Calculated properties

Calculations on Ba4AsBr5 [Immm] with MACE-MPA-0 (machine-learned potential) yield a formation energy of -2.1 eV per atom. Calculations on Hf₆NO [R3̄, No. 148] (1.5 GPa) with r2SCAN yield a length of lattice vector a of 5.543 angstrom, a unit-cell edge length c of 15.41 angstrom, a density ρ of 13.38 g/cm³, a mean nearest-neighbour distance of 2.220 angstrom, a minimum distance from O to its nearest neighbors of 2.249 angstrom and a maximum first-shell O–neighbour separation r_max of 2.249 angstrom. With SevenNet-l3i5 (machine-learned potential), we obtain for NiRuHfSi₂ [Cccm, No. 66] a G_H of 44.04 GPa, a VRH-averaged elastic modulus E of 122.0 GPa, a Poisson's ratio from the Hill-averaged bulk and shear moduli of 0.386, a polycrystalline P-wave velocity of 5.154 km/s, a transverse elastic wave velocity in the polycrystal of 2.224 km/s and a θ_D from elastic constants of 305.3 K. Calculations on Pt₂TiSe₃Te₃ [P3m1, No. 156] (lattice parameters set to HfPt₂Se₃Te₃ values) with HSE06+D3(BJ) yield an electronic density of states near the Fermi level (within about 0.2 eV) of 0.186 states/eV per atom. Calculations on VWMo₂Se₅Te₃ [Pm, No. 6] (1.5 GPa) with rev-vdW-DF2 yield a volume per atom of 22 Å³ per atom. With PET-MAD-S 1.6 (machine-learned potential), we obtain for In₂SnSe₂Te₂ [Imm2, No. 44] a formation energy of -0.4 eV per atom. Calculations on Fe₆MnGe [P6̄m2, No. 187] (under uniaxial strain of +1.2% in the [112̄0] direction) with PBEsol (remark: doubtful) yield a spin polarization P close to the Fermi level of 6.39 %, a largest atomic spin magnetic moment of 2.446 μ_B, a total energy per atom referenced to zero strain of 1.201 meV per atom and a stress along the uniaxial loading direction (positive for tension) of 2.854 GPa. With r2SCAN, we obtain for Fe₃GeO₄ [I4̄2m, No. 121] (remark: not the ground state) a length of lattice vector a of 4.619 angstrom, a unit-cell edge length c of 9.583 angstrom, a density ρ of 4.941 g/cm³, a mean nearest-neighbour distance of 1.993 angstrom, a minimum distance from O to its nearest neighbors of 1.952 angstrom and a maximum first-shell O–neighbour separation r_max of 2.260 angstrom. Calculations on hexagonal YSi₂ (+2.25% [11̄00]/[112̄0] shear strain) with PET-OMat-S (machine-learned potential) yield a total energy per atom referenced to zero strain of 0.041 meV per atom and a tangential stress of 0.022 GPa. With TASK, we obtain for Al4ZrGeS10 [Amm2] (remark: doubtful) a conduction-band effective mass of 1.24 m_e. Calculations on TeI4 [I41/amd] (+2.25% uniaxial strain along [001]) with r2SCAN+D3(BJ) yield a ⟨ε_⊥⟩ of -0.529 %. With HSE06@PBE, we obtain for In5Ga3Se8 [P3m1] (+2% uniaxial strain along [11-20], other dimensions held) a calculated energy band gap of 0.9 eV. Calculations on InRuCaBaO₆ [F4̄3m, No. 216] with SCAN (remark: not the ground state) yield a largest atomic spin magnetic moment of 2.004 μ_B. With PBEsol, we obtain for V6SnPb [Pm-3] an electronic density of states near the Fermi level (within about 0.2 eV) of 1.597 states/eV per atom, a c11 of 210.2 GPa, a c12 of 153.8 GPa and a c44 of -7.52 GPa. With r2SCAN, we obtain for Cd2Zr3O8 [C2/m] (+1.5% biaxial strain in the (010) plane) a calculated smallest valence-to-conduction band gap at the same k-point of 3.740 eV. Calculations on Ga₂In₂GeO₈ [C2/m, No. 12] with MACE-MPA-0 (machine-learned potential) (remark: without LO-TO splitting) yield an ω_max(Γ) of 731 1/cm. With PET-MAD-S 1.6 (machine-learned potential), we obtain for SnScH₅ [Immm, No. 71] a lowest zone-centre optic mode frequency (negative when imaginary) of -429.9 1/cm. With PBEsol, we obtain for NiSi2 [Fm-3m] (+1.5% biaxial strain in the (001) plane, other dimensions held) a calculated energy band gap of 0.0 eV. Calculations on Nd2Ni4AlSi3 [P-4m2] with PET-OMat-S (machine-learned potential) yield a c44 of 75.40 GPa, a Poisson's ratio from the Hill-averaged bulk and shear moduli of 0.310, a polycrystalline P-wave velocity of 5.441 km/s, a transverse elastic wave velocity in the polycrystal of 2.854 km/s and a θ_D from elastic constants of 377.7 K. With r2SCAN, we obtain for PbZn3SSe3 [Pmm2] (+0.5% uniaxial strain along [010]) a conduction-band effective mass of 0.28 m_e. With RS-DDH, we obtain for VAg₂PO₆ [C2/m, No. 12] a calculated smallest valence-to-conduction band gap at the same k-point of 3.853 eV. Calculations on GaCdNi₄Ti₂ [P4/mmm, No. 123] with PBEsol yield an electronic density of states near the Fermi level (within about 0.2 eV) of 1.011 states/eV per atom, a G_H of 40.23 GPa, a VRH-averaged elastic modulus E of 111.6 GPa, a c11 of 242.8 GPa, a c12 of 111.4 GPa and a c13 of 153.6 GPa. Calculations on ordered In₀.₂₅Al₀.₇₅As₀.₅P₀.₅ [P3m1, No. 156] (under uniaxial strain of -1.5% in the [112̄0] direction) with LDA yield a directionally averaged hole effective mass (harmonic mean) of 0.305 m_e, a total energy per atom referenced to zero strain of 1.760 meV per atom and a stress along the uniaxial loading direction (positive for tension) of -1.659 GPa. With r2SCAN, we obtain for Ta4Ga3Al [Pmm2] a volume per atom of 16 Å³ per atom. Calculations on CdTi₂I₄ [C2/m, No. 12] with PBEsol yield a volume per atom of 32 Å³ per atom. With rVV10, we obtain for C16H28CuN2O2 [C2/c] (-2.25% biaxial strain in the (100) plane, other dimensions held) a net spin moment of 0.0 μB per atom. Calculations on Cu₃AgRu₂ [Amm2, No. 38] (under uniaxial strain of +1.5% in the [001] direction) with HISS yield a calculated energy band gap of 0.0 eV. Calculations on Al₆CuIr₃ [P3m1, No. 156] (under biaxial strain of -2% in the (0001) plane) with MACE-MPA-0 (machine-learned potential) yield a volume per atom of 15 Å³ per atom. Calculations on Al₂B₃N₃P₂ [R3m, No. 160] with r2SCAN+rVV10 yield a length of lattice vector a of 2.826 angstrom, a unit-cell edge length c of 44.21 angstrom, a density ρ of 3.102 g/cm³ and a mean nearest-neighbour distance of 1.751 angstrom. Calculations on ZnAs2 [I4122] with SCAN+rVV10 yield a ΔE (vs. P3̄m1 phase) of -214.9 meV per atom. Calculations on SnWS₂Se₂ [R3m, No. 160] (3 GPa) with r2SCAN+D3(BJ) yield a length of lattice vector a of 3.416 angstrom, a unit-cell edge length c of 36.03 angstrom, a density ρ of 7.177 g/cm³, a mean nearest-neighbour distance of 2.530 angstrom, a minimum distance from Sn to its nearest neighbors of 2.538 angstrom and a maximum first-shell Sn–neighbour separation r_max of 2.643 angstrom. Calculations on CoHf₄Zr [P4/mmm, No. 123] ([001] axis strained by +2.4%, remaining dimensions unchanged) with SevenNet-l3i5 (machine-learned potential) yield a total energy per atom referenced to zero strain of 4.870 meV per atom and a stress along the uniaxial loading direction (positive for tension) of 3.068 GPa.